Simulation summary

1. NiIr3Sb8 in P2/m: r²SCAN electron occupation of the 3d subshell per nickel atom 8.9, DOS-weighted average of E − EF over occupied Ni 3d states -2.34 eV, electron occupation of the 5d subshell per iridium atom 8.2, DOS-weighted average of E − EF over occupied Ir 5d states -2.82 eV, electron occupation of the 5s subshell per antimony atom 1.7, DOS-weighted average of E − EF over occupied Sb 5s states -9.41 eV
2. tetragonal La2MnPt3Si4 in P-4m2: r²SCAN electron occupation of the 5d subshell per platinum atom 8.9, DOS-weighted average of E − EF over occupied Pt 5d states -4.30 eV, electron occupation of the 3p subshell per silicon atom 2.9, DOS-weighted average of E − EF over occupied Si 3p states -3.62 eV
3. trigonal Ta3Fe8Al in P3m1: r²SCAN electron occupation of the 5d subshell per tantalum atom 4.1, DOS-weighted average of E − EF over occupied Ta 5d states -2.73 eV, electron occupation of the 3d subshell per iron atom 6.8, DOS-weighted average of E − EF over occupied Fe 3d states -2.63 eV, electron occupation of the 3p subshell per aluminum atom 2.6, DOS-weighted average of E − EF over occupied Al 3p states -3.72 eV
4. orthorhombic Zr5Ru6Al in Immm: r²SCAN electron occupation of the 4d subshell per zirconium atom 2.9, DOS-weighted average of E − EF over occupied Zr 4d states -2.79 eV, electron occupation of the 4d subshell per ruthenium atom 7.4, DOS-weighted average of E − EF over occupied Ru 4d states -2.49 eV, electron occupation of the 3p subshell per aluminum atom 2.2, DOS-weighted average of E − EF over occupied Al 3p states -3.29 eV
5. (NH4)2Ge7O15 in C2/c: r²SCAN electron occupation of the 4p subshell per germanium atom 1.0, mean energy of the filled germanium 4p states measured from the valence band edge -4.25 eV, electron occupation of the 2p subshell per oxygen atom 5.0, mean energy of the filled oxygen 2p states measured from the valence band edge -2.44 eV
6. orthorhombic strontium dinitrate in Fdd2: r²SCAN electron occupation of the 2p subshell per nitrogen atom 1.8, mean energy of the filled nitrogen 2p states measured from the valence band edge -7.61 eV, electron occupation of the 2p subshell per oxygen atom 4.5, mean energy of the filled oxygen 2p states measured from the valence band edge -2.95 eV
7. cubic Ti6Ni7Al16 in Fm-3m: r²SCAN electron occupation of the 3d subshell per titanium atom 2.9, DOS-weighted average of E − EF over occupied Ti 3d states -1.44 eV, electron occupation of the 3d subshell per nickel atom 8.9, DOS-weighted average of E − EF over occupied Ni 3d states -2.65 eV, electron occupation of the 3p subshell per aluminum atom 2.4, DOS-weighted average of E − EF over occupied Al 3p states -3.96 eV
8. orthorhombic CoPdRhS4 in Imma: r²SCAN electron occupation of the 3p subshell per sulfur atom 4.4, DOS-weighted average of E − EF over occupied S 3p states -4.28 eV
9. ZnInGaSn in F-43m: r²SCAN electron occupation of the 5p subshell per tin atom 2.5, DOS-weighted average of E − EF over occupied Sn 5p states -3.41 eV
10. monoclinic K2TlPaTe4 in P2/m: r2SCAN+rVV10 electron occupation of the 3p subshell per potassium atom 6.0, mean energy of the filled potassium 3p states measured from the valence band edge -14.19 eV, electron occupation of the 6s subshell per thallium atom 1.9, mean energy of the filled thallium 6s states measured from the valence band edge -4.40 eV, electron occupation of the 6p subshell per thallium atom 1.2, electron occupation of the 6d subshell per protactinium atom 2.8
11. trigonal Ba3ScRu2O9 in P-3m1: r²SCAN electron occupation of the 2p subshell per oxygen atom 5.0, DOS-weighted average of E − EF over occupied O 2p states -3.59 eV
12. trigonal KLiPuCl6 in P-31c: r2SCAN+U electron occupation of the 3p subshell per potassium atom 6.0, mean energy of the filled potassium 3p states measured from the valence band edge -11.32 eV, electron occupation of the 6d subshell per plutonium atom 2.2, electron occupation of the 5f subshell per plutonium atom 4.8, mean energy of the filled plutonium 5f states measured from the valence band edge -1.51 eV, electron occupation of the 3p subshell per chlorine atom 5.4
13. tetragonal MgMnGaO4 in P4_122: r2SCAN+U electron occupation of the 2p subshell per oxygen atom 5.2, mean energy of the filled oxygen 2p states measured from the valence band edge -3.63 eV
14. monoclinic La4Mg7Si6 in C2/m: r²SCAN electron occupation of the 5d subshell per lanthanum atom 2.4, DOS-weighted average of E − EF over occupied La 5d states -2.32 eV, electron occupation of the 4f subshell per lanthanum atom 0.2, DOS-weighted average of E − EF over occupied La 4f states -1.56 eV, electron occupation of the 3p subshell per silicon atom 3.7, DOS-weighted average of E − EF over occupied Si 3p states -2.21 eV
15. V(PO4)F in P-1: r2SCAN+U electron occupation of the 3d subshell per vanadium atom 2.8, mean energy of the filled vanadium 3d states measured from the valence band edge -3.69 eV, electron occupation of the 3p subshell per phosphorus atom 1.0, mean energy of the filled phosphorus 3p states measured from the valence band edge -6.20 eV, electron occupation of the 2p subshell per oxygen atom 5.0, mean energy of the filled oxygen 2p states measured from the valence band edge -3.92 eV
16. orthorhombic Ba3Pt2Cu in Pnma: r²SCAN electron occupation of the 5p subshell per barium atom 6.0, DOS-weighted average of E − EF over occupied Ba 5p states -13.99 eV, electron occupation of the 5d subshell per platinum atom 9.5, DOS-weighted average of E − EF over occupied Pt 5d states -2.77 eV, electron occupation of the 3d subshell per copper atom 9.8, DOS-weighted average of E − EF over occupied Cu 3d states -2.75 eV